Calculated properties

| compound | space group | system | theory | remark | result |
|---|---|---|---|---|---|
| NiRuW2 | Pmm2 | uniaxial strain ε = -1% along [001] | HSE06 hybrid DFT | doubtful: the average over energy may be far from the value at the Fermi level itself, and can even change the other way | density of states within about 0.2 eV of the Fermi level 0.623 states/eV per atom |
| Pd4Se | P-42_1c | (001) plane strained biaxially by -3%, remaining dimensions unchanged | SCAN+rVV10 | - | density of states within about 0.2 eV of the Fermi level 0.396 states/eV per atom; energy relative to the unstrained cell 34.23 meV/atom; mean in-plane stress, positive in tension -12.98 GPa |
| TaRhCo | P63/mmc | - | WC | - | density of states within about 0.2 eV of the Fermi level 0.937 states/eV per atom |
| Zr2ZnGe | P4/mmm | - | DFT-LDA | - | density of states within about 0.2 eV of the Fermi level 0.861 states/eV per atom; mean Fermi velocity 3.584 10⁵ m/s |
| Ni2RuW | I-4m2 | - | r2SCAN meta-GGA | - | density of states within about 0.2 eV of the Fermi level 0.791 states/eV per atom; mean Fermi velocity 3.030 10⁵ m/s; Drude plasma energy (mean over directions) 4.522 eV; Drude plasma energy (in the basal plane) 4.273 eV; Drude plasma energy (along c) 4.981 eV; resistivity times mean free path, ρλ (mean over directions) 10.10 10⁻¹⁶ Ω m² |
| MgNiPtZn | F-43m | on the lattice of MgIrPtZn | DFT (PBEsol) | - | density of states within about 0.2 eV of the Fermi level 0.495 states/eV per atom; largest spin moment on one atom 0.000 μB; Drude plasma energy (mean over directions) 5.947 eV; resistivity times mean free path, ρλ (mean over directions) 9.456 10⁻¹⁶ Ω m² |
| CsF2 | I4/mmm | - | mBEEF | - | density of states within about 0.2 eV of the Fermi level 0.624 states/eV per atom; mean Fermi velocity 3.733 10⁵ m/s |
| Ga2In2Ba | I4/mmm | 4 GPa | DFT (PBEsol) | - | density of states within about 0.2 eV of the Fermi level 0.214 states/eV per atom |
| NbZrSb | I4/mmm | - | DFT (PBEsol) | - | density of states within about 0.2 eV of the Fermi level 0.570 states/eV per atom; shear modulus (Hill average) 42.24 GPa; Young's modulus (Hill average) 115.0 GPa; elastic constant C11 157.4 GPa; elastic constant C12 136.2 GPa; elastic constant C13 102.7 GPa |
| HfVSi2C4 | P3m1 | - | r2SCAN meta-GGA | - | density of states within about 0.2 eV of the Fermi level 0.262 states/eV per atom |
| GaNi2Pt | I-4m2 | - | rMS-RPBEl | - | density of states within about 0.2 eV of the Fermi level 0.957 states/eV per atom; mean Fermi velocity 2.667 10⁵ m/s; spin polarisation near the Fermi level -66.42 %; largest spin moment on one atom 0.573 μB |
| Cu3Ni | Pm-3m | - | MN15-L | - | density of states within about 0.2 eV of the Fermi level 0.473 states/eV per atom; mean Fermi velocity 4.844 10⁵ m/s |
| L11 CuPt | R-3m | 9 GPa | r2SCAN meta-GGA | - | density of states within about 0.2 eV of the Fermi level 0.377 states/eV per atom; mean Fermi velocity 8.222 10⁵ m/s |
| RuHfY4 | P4/mmm | - | r2SCAN meta-GGA | - | density of states within about 0.2 eV of the Fermi level 1.025 states/eV per atom; Drude plasma energy (mean over directions) 2.878 eV; Drude plasma energy (in the basal plane) 2.937 eV; Drude plasma energy (along c) 2.755 eV; resistivity times mean free path, ρλ (mean over directions) 18.77 10⁻¹⁶ Ω m²; resistivity times mean free path, ρλ (in the basal plane) 17.79 10⁻¹⁶ Ω m² |
| La2SbSe | R-3m | cell parameters taken from La2AsSe | vdW-DF3-opt1 | - | density of states within about 0.2 eV of the Fermi level 0.408 states/eV per atom; mean Fermi velocity 5.968 10⁵ m/s |
| SnTaTi2 | Fm-3m | - | LAK | - | density of states within about 0.2 eV of the Fermi level 0.836 states/eV per atom; mean Fermi velocity 3.025 10⁵ m/s |